DFT results

Calculations on a missing O atom near the SiO2-on-4H-SiC interface on the polar faces (model 3) (0.7 Å into the amorphous SiO2 from interface 1, the Si face, (0001), of 4H-SiC against SiO2, total charge 0, reaction: among the atoms of Si-Si + H2, a step that breaks H-H and forms Si-H and Si-H) with r2SCAN+rVV10 (remark: one path at one site in one model; a more direct path may be much lower; not checked against measurements) yield a forward barrier of 1.24 eV and a reverse barrier of 3.17 eV.